[transition-state theory on ωB97M-V//r²SCAN+rVV10] methylated a-SiO2 representing SiOCH, with surface densities of 2.8 nm⁻² for Si-CH3 and 1.4 nm⁻² for OH, bis(ethylcyclopentadienyl)ruthenium adsorbed on a full inhibitor layer of tris(dimethylamino)(methyl)silane (bound by SiMe(NMe2)3 + H* → SiC5H15N2* + C2H7N; 0.7 per nm²), 1.45 nm² supercell, gas pressure 10 Pa (remark: not checked against measurements; one patch of a glass that a learned potential made; the slab may have a lower form; with estimated vibrations): log10 of the equilibrium fractional coverage by the intact molecule, ignoring reactions (250 °C) = -7.4
[transition-state theory on ωB97M-V//r²SCAN+rVV10] amorphous Si3N4 with 4.3×10¹⁴ cm⁻² NH2 and 4.3×10¹⁴ cm⁻² NH, dicarbonyl(methylcyclopentadienyl)(nitrosyl)molybdenum adsorbed on a full inhibitor layer of acetic acid (bound by AcOH + NH2* → C2H3O2* + NH3; 4.3 per nm²), 1.16 nm² supercell, gas pressure 10 Pa (remark: not checked against measurements; one patch of a glass that a learned potential made; the slab has a lower form; with estimated vibrations): log10 of the equilibrium fractional coverage by the intact molecule, ignoring reactions (250 °C) = -5.1
[transition-state theory on rev-vdW-DF2//r²SCAN+rVV10] amorphous Al2O3 with 7.2 OH per nm², dichlorodimethylsilane adsorbed, 1.11 nm² cell, gas at 10 Pa (remark: not checked against measurements; one patch of a glass that a learned potential made; the slab has a lower form): log10 of the equilibrium fractional coverage by the intact molecule, ignoring reactions (250 °C) = -6.8
[transition-state theory on optB88-vdW//r²SCAN+rVV10] clean W(110) surface, HfCl4 adsorbed on a full inhibitor layer of acetic acid (bound by AcOH → C2H3O2* + ½ H2; 7.4 per nm²), less one molecule per cell,, 1.48 nm² supercell, gas pressure 10 Pa (remark: not checked against measurements; a better pose may have been missed; with estimated vibrations): log10 of the equilibrium fractional coverage by the intact molecule, ignoring reactions (250 °C) = -8.9
[transition-state theory on rev-vdW-DF2//r²SCAN+rVV10] bare Ru(0001), tetrakis(dimethylamido)hafnium adsorbed on a full inhibitor layer of C6H6 (bound by C6H6 → C6H6*; 2.5 per nm²), less one molecule per cell,, 1.57 nm² cell, gas at 10 Pa (remark: not checked against measurements; the inhibitors move aside, over an unknown barrier; with estimated vibrations): log10 of the equilibrium fractional coverage by the intact molecule, ignoring reactions (250 °C) = -12.2
[transition-state theory on optB88-vdW//r²SCAN+rVV10] TiN(111) with a full monolayer of O at the next-layer N lattice sites and 1/3 ML H bonded to O, tricarbonyl(trimethylenemethane)ruthenium adsorbed on a full inhibitor layer of trimethoxy(propyl)silane (bound by Si(nPr)(OMe)3 + H* → SiC5H13O2* + CH4O; 1.8 per nm²), 1.62 nm² supercell, gas pressure 10 Pa (remark: not checked against measurements; with estimated vibrations): log10 of the equilibrium fractional coverage by the intact molecule, ignoring reactions (250 °C) = -7.0